First-principles data

Q: What does vdW-DF3-opt2 give for an In-for-Sn substitution (InSn) in SnZr3 (space group Pm-3m) (1 in 8)?
A: The electronic DOS in a window of about ±0.4 eV centered on the Fermi energy is 1.249 states/eV per atom.

Q: What does r2SCAN+rVV10 give for Ni5O8 (space group C2/m) (remark: not the ground state)?
A: The maximum atom-resolved spin moment is 1.571 Bohr magnetons.